trigonal In2Ga6Se5S3 [P3m1, no. 156] by PBE+D3(BJ) -> theoretical band gap E_g 0.6 eV
orthorhombic silica (SiO2) [Imma, no. 74], +1.6% biaxial strain in the (100) plane by revPBE+D3(BJ) (remark: doubtful) -> hole effective mass (harmonic mean over directions) 1.888 m₀